We ran r2SCAN on Ni on La's site in hexagonal La2O3 (P-3m1) (in its lowest form at each charge) (remark: the supercell may bias an open shell's anisotropy; not checked against measurements) and found that its slope of the formation energy with tensile biaxial strain in the (001) plane (charge 0) is 183 meV/%, its slope of the formation energy with tensile strain under uniaxial stress along [100] (charge 0, minimum over orientations) is 34 meV/% and its slope of the formation energy with tensile strain under uniaxial stress along [100] (charge 0, maximum over orientations) is 35 meV/%.
When a Ge-for-Hf substitution (Ge_Hf) in HfZrO4 (Pc) (ordered alloy, lowest-energy configuration for each charge state) is calculated with r2SCAN (remark: the supercell may bias an open shell's anisotropy; not checked against measurements), the slope of the formation energy with tensile biaxial strain in the (001) plane (charge +1, Fermi level at the valence band top) is 7 meV/% and the slope of the formation energy with tensile strain under uniaxial stress along [100] (charge +1, Fermi level at the valence band top) is -32 meV/%.
We ran HSE06 on a Cu-for-Ga substitution (Cu_Ga) in beta-Ga2O3 (most stable geometry for each charge state) (remark: the supercell may bias an open shell's anisotropy; not checked against measurements) and found that its slope of the formation energy with tensile biaxial strain in the (001) plane (charge +1, Fermi level at the valence band top) is -65 meV/% and its slope of the formation energy with tensile strain under uniaxial stress along [100] (charge +1, Fermi level at the valence band top) is -36 meV/%.
We ran r2SCAN on a vacancy of O next to a vacancy of O in HfO2 (Pca21) (in its lowest form at each charge) (remark: the supercell may bias an open shell's anisotropy; not checked against measurements) and found that its slope of the formation energy with tensile biaxial strain in the (001) plane (charge +1, Fermi level at the valence band top) is 32 meV/% and its slope of the formation energy with tensile strain under uniaxial stress along [100] (charge +1, Fermi level at the valence band top) is 11 meV/%.
We ran HSE06 on a S-for-O substitution (S_O) in MgO (most stable geometry for each charge state) (remark: the supercell may bias an open shell's anisotropy; not checked against measurements) and found that its slope of the formation energy with tensile biaxial strain in the (001) plane (charge +1, Fermi level at the valence band top, minimum over orientations) is -230 meV/%, its slope of the formation energy with tensile biaxial strain in the (001) plane (charge +1, Fermi level at the valence band top, maximum over orientations) is -227 meV/%, its slope of the formation energy with tensile strain under uniaxial stress along [110] (charge +1, Fermi level at the valence band top, minimum over orientations) is -158 meV/% and its slope of the formation energy with tensile strain under uniaxial stress along [110] (charge +1, Fermi level at the valence band top, maximum over orientations) is -59 meV/%.
When a N-for-O substitution (N_O) in θ-Al2O3 (most stable geometry for each charge state) is calculated with r2SCAN (remark: the supercell may bias an open shell's anisotropy; not checked against measurements), the slope of the formation energy with tensile biaxial strain in the (001) plane (charge 0) is -85 meV/% and the slope of the formation energy with tensile strain under uniaxial stress along [100] (charge 0) is -28 meV/%.
When a Mn-for-Sn substitution (Mn_Sn) in rutile SnO2 (P42/mnm) (most stable geometry for each charge state) is calculated with DD-r²SCAN (remark: the supercell may bias an open shell's anisotropy; not checked against measurements), the slope of the formation energy with tensile biaxial strain in the (001) plane (charge 0) is 121 meV/% and the slope of the formation energy with tensile strain under uniaxial stress along [100] (charge 0) is 24 meV/%.
We ran r2SCAN on a Si interstitial (Si_i) in beta-Si3N4 (most stable geometry for each charge state) (remark: the supercell may bias an open shell's anisotropy; not checked against measurements) and found that its slope of the formation energy with tensile biaxial strain in the (001) plane (charge +1, Fermi level at the valence band top) is -207 meV/% and its slope of the formation energy with tensile strain under uniaxial stress along [100] (charge +1, Fermi level at the valence band top) is -60 meV/%.
When B on Si's site next to interstitial H in α-quartz SiO2 (P3221) (in its lowest form at each charge) is calculated with DD-r²SCAN (remark: the supercell may bias an open shell's anisotropy; not checked against measurements), the slope of the formation energy with tensile biaxial strain in the (001) plane (charge +1, Fermi level at the valence band top) is 55 meV/%, the slope of the formation energy with tensile strain under uniaxial stress along [100] (charge +1, Fermi level at the valence band top, minimum over orientations) is 15 meV/% and the slope of the formation energy with tensile strain under uniaxial stress along [100] (charge +1, Fermi level at the valence band top, maximum over orientations) is 38 meV/%.
When an Ir-for-Ga substitution (Ir_Ga) in InGaZnO4 (P2/m) (cation-ordered cell, minimum-energy defect configuration for every charge state) is calculated with HSE06 (remark: the supercell may bias an open shell's anisotropy; not checked against measurements), the slope of the formation energy with tensile biaxial strain in the (001) plane (charge 0) is -83 meV/% and the slope of the formation energy with tensile strain under uniaxial stress along [100] (charge 0) is 1 meV/%.
When a Mo-for-Ge substitution (Mo_Ge) in rutile GeO2 (most stable geometry for each charge state) is calculated with HSE06 (remark: the supercell may bias an open shell's anisotropy; not checked against measurements), the slope of the formation energy with tensile biaxial strain in the (001) plane (charge +1, Fermi level at the valence band top) is -50 meV/% and the slope of the formation energy with tensile strain under uniaxial stress along [100] (charge +1, Fermi level at the valence band top) is -14 meV/%.
When an Os-for-In substitution (Os_In) in cubic In2O3 (most stable geometry for each charge state) is calculated with r2SCAN (remark: the supercell may bias an open shell's anisotropy; not checked against measurements), the slope of the formation energy with tensile biaxial strain in the (001) plane (charge +3, Fermi level at the valence band top, minimum over orientations) is -24 meV/%, the slope of the formation energy with tensile biaxial strain in the (001) plane (charge +3, Fermi level at the valence band top, maximum over orientations) is 2 meV/%, the slope of the formation energy with tensile strain under uniaxial stress along [110] (charge +3, Fermi level at the valence band top, minimum over orientations) is -17 meV/% and the slope of the formation energy with tensile strain under uniaxial stress along [110] (charge +3, Fermi level at the valence band top, maximum over orientations) is 1 meV/%.